Simulation summary

compound, system, theory, remark, result
clean TiN(100) surface, "reaction [C6H6N]* + SiH3(NSi2H6) → NSi2H6* + [C6H6N]SiH3* at a full inhibitor layer of aniline (bound by aniline → C6H6N* + ½ H2; 4.5 per nm²), less one molecule per cell,, at a gas pressure of 10 Pa, in a 1.78 nm² simulation cell", transition-state theory on optB88-vdW//r2SCAN+rVV10, not checked against measurements; an unconfirmed saddle; with estimated vibrations, log10 of the rate constant of the reaction from the adsorbed state in s⁻¹ (250 °C) -4.9
clean (0001) surface of ruthenium, "reaction Ru(EtCp)2 → C14H17Ru* + H* (by C-H scission; Ru(EtCp)2 = bis(ethylcyclopentadienyl)ruthenium) at a full inhibitor layer of acetone (bound by acetone → C3H5O* + ½ H2; 4.4 per nm²), less one molecule per cell,, cell footprint 1.57 nm²", rev-vdW-DF2//r2SCAN+rVV10, "not checked against measurements; the inhibitors move aside, over an unknown barrier", reaction energy (from the separated reactants to the adsorbed products) -0.59 eV
monoclinic HfO₂(1̄11) hydroxylated to 2.3 OH/nm² at terminal sites and 2.3 OH/nm² at bridging sites, "reaction [C6H5N]H* + Ru(EtCp)2 → [C6H5N]Ru(EtCp)* + EtCpH (Ru(EtCp)2 = bis(ethylcyclopentadienyl)ruthenium) at a full inhibitor layer of aniline (bound by aniline + OH* → C6H6N* + H2O; 4.6 per nm²), at a gas pressure of 10 Pa, in a 1.31 nm² simulation cell", transition-state theory on optB88-vdW//r2SCAN+rVV10, "not checked against measurements; from a constrained structure, not a true saddle; the final products' energy is unknown; with estimated vibrations", "log10 of the net rate per site in s⁻¹, ignoring competing reactions (150 °C) -118.5; log10 of the net rate per site in s⁻¹, ignoring competing reactions (250 °C) -96.1; log10 of the net rate per site in s⁻¹, ignoring competing reactions (350 °C) -80.8"
Cu(100)-c(2×2)-Cl (fourfold hollow sites), "reaction Cl* + MoO2Cl2 → MoO2Cl3* (bound by one of its O in the place of that Cl), cell footprint 1.01 nm²", r2SCAN+rVV10, the saddle may be that of another motion, "Mo-Cl distance at the transition state (a bond that the reaction forms) 2.35 Å; O-Cu distance at the transition state (a bond that the reaction forms) 2.04 Å; Cl-Cu distance at the transition state (a bond that the reaction breaks, shortest of 4) 3.46 Å; Cl-Cu distance at the transition state (a bond that the reaction breaks, longest of 4) 4.56 Å; lower bound on the transition state's imaginary frequency 20 cm-1"
"methylated amorphous SiO2 (a model of SiOCH), with 2.8 Si-CH3 and 1.4 OH per nm²", "reaction O-H* + CCTBA → O-Co2(CO)6(C6H10·H)* (CCTBA = dicobalt hexacarbonyl tert-butylacetylene), 1.45 nm² cell", optB88-vdW//r2SCAN+rVV10, not checked against measurements; one patch of a glass that a learned potential made; the slab may have a lower form, reaction energy (from the separated reactants to the adsorbed products) -0.06 eV
bare Mo(110), "reaction AlCl3 → AlCl* + Cl* + Cl* (in which further bonds part too), 1.12 nm² cell", r2SCAN+rVV10, this method missed its lab check on barriers; the saddle may be that of another motion, activation barrier (from the adsorbed state) 0.19 eV; transition-state energy (relative to the separated reactants) -2.69 eV
"AlN(0001), with NH2 on three in four of the top Al atoms and NH3 on the rest, carrying the product of RuCpEt(CO)2 → Ru(C5H5)Et(CO)* + CO", "H2 adsorbed, cell footprint 1.00 nm²", transition-state theory on rev-vdW-DF2//r2SCAN+rVV10, not checked against measurements; the polar slab has an unscreened field; the precursor's own reaction is doubtful, Arrhenius activation energy of molecular desorption (250 °C) 0.01 eV; log10 of the rate constant of molecular desorption in s⁻¹ (150 °C) 12.2; log10 of the rate constant of molecular desorption in s⁻¹ (250 °C) 12.2; log10 of the rate constant of molecular desorption in s⁻¹ (350 °C) 12.2; log10 of the rate constant of molecular desorption in s⁻¹ (450 °C) 12.2
clean (110) surface of tungsten, "reaction Hf(NMe2)4 → C8H23HfN4* + H* (by C-H scission; Hf(NMe2)4 = tetrakis(dimethylamido)hafnium) at a full inhibitor layer of butanethiol (bound by BuSH → C4H9S* + ½ H2; 6.1 per nm²), less one molecule per cell,, cell footprint 1.48 nm²", rev-vdW-DF2//r2SCAN+rVV10, not checked against measurements; a higher saddle may lie on the way; an unconfirmed saddle; the reference layer relaxed to a lower form, "transition-state energy (relative to the separated reactants) 2.52 eV; activation barrier (from the adsorbed state) 3.09 eV; shift of the transition-state energy by the inhibitor (inhibited less uninhibited surface, each at its best site) 5.56 eV"
bare Ir(111), "reaction RuCp2 → C10H9Ru* + H* (by C-H scission; RuCp2 = bis(cyclopentadienyl)ruthenium), 1.02 nm² cell, gas at 10 Pa", transition-state theory on optB88-vdW//r2SCAN+rVV10, r2SCAN+rVV10 missed its lab check on sticking probabilities; a higher saddle may lie on the way, log10 of the reverse rate constant in s⁻¹ (250 °C) 1.0; log10 of the reaction probability per collision (250 °C) 0.0
wurtzite CoO(0001) with 5.7 bridging OH per nm² (a model of native cobalt oxide), "reaction MoCl5 → MoCl4* + Cl* at a full inhibitor layer of butylphosphonic acid (bound by BuPO3H2 → PC4H10O3* + H*; 2.8 per nm²), less one molecule per cell,, at a gas pressure of 10 Pa, in a 1.40 nm² simulation cell", transition-state theory on rev-vdW-DF2//r2SCAN+rVV10, "not checked against measurements; a surface atom is drawn up, over an unknown barrier; from a constrained structure, not a true saddle; in the adsorbed product the ligand only bridges to the surface; its electronic state is in doubt; the product can fall back, so it assumes a further step that takes 1 s; this method nearly closes the oxide's gap; with estimated vibrations", "log10 of the net rate per site in s⁻¹, ignoring competing reactions (250 °C) 4.0; log10 of the net rate per site in s⁻¹, ignoring competing reactions (400 °C) 1.9; log10 of the net rate per site in s⁻¹, ignoring competing reactions (550 °C) -0.9"